Calculated properties

Pt3Se4Te2, ultrathin sheet
functional: PBE+D3(BJ)
E_f: -0.3 eV/atom

BiS3Sb, ultrathin sheet
functional: DFT (LDA)
computed energy gap: 0.8 eV

Cd3Se2Te2Zn (#6)
functional: DFT-PBEsol
mass density: 5.773 g/cm^3
average distance from each atom to its closest neighbor: 2.586 Å
a: 7.121 Å
unit cell dimension b: 4.351 Å
c-axis length: 7.574 Å
∠(a, c) of the conventional cell: 90.07 deg

GaInSeTe, ultrathin sheet, parallel bilayer, Te-on-In stacking
functional: DFT (LDA)
remark: doubtful
valence band maximum below the vacuum level: 5.6 eV